Compound	Case	Theory	Remark	Result
Rh(111) (clean surface)	surface Rh atom (bonded to 9 Rh, and to O of the adsorbate; 0.1 Å above the adsorbate-free surface's top heavy atom; one of 3 alike) beside reacted N2O (split into N2 (on Rh) and O (on Rh)), areal coverage of 1.01 per square nanometer	RPBE ΔSCF on r2SCAN+rVV10 geometries	other products may be lower	Rh 3d5/2 core-level binding energy (CLBE, Fermi-level reference, aligned to one measured peak) 307.08 eV; E<sub>B</sub>(Rh 3d5/2) − E<sub>B</sub>(substrate Rh 3d5/2) -0.14 eV
the reaction Al(CH3CH(CH2)CH3)3* → Al(CH3CH(CH2)CH3)2* + CH3CH(CH2)CH3* on Al/Ni-terminated NiAl(110)	-	rev-vdW-DF2	-	Al–C distance in the transition state, breaking bond 2.82 Å; abs(ν<sub>imag</sub>) at the TS, rigid slab 29 cm-1; net charge on the adsorbate at the saddle point (Bader partitioning) 0.06 e; E<sub>ZPE</sub>(TS) − E<sub>ZPE</sub>(IS) -0.02 eV
H_i in a-Ga-Zn-O (Ga:Zn = 1:1)	realization no. 5 of the 162-atom cell	DD-PBE0	a learned potential made the glass; not checked against measurements	charge transition level ε(+1/-1) below the CBM using the lowest-energy site of each charge state (-1 state restricted to the hydride) 0.28 eV; E<sub>C</sub> − ε(+1/-1) with each charge state at its lowest-energy site 0.43 eV
2-atom ruthenium nucleus on the surface of monolayer MoSe<sub>2</sub>	most stable horizontal arrangement	r2SCAN+rVV10	the flat form isn't level	shortest intracluster Ru–Ru distance 2.32 Å; shortest bond length to surface Se 2.33 Å; q<sub>B</sub>(cluster) 0.39 e; Hirshfeld net spin population N↑ − N↓ of the cluster 3.5 μ_B; adhesion energy from a single-point free-cluster reference at the supported geometry (positive if bound) 2.69 eV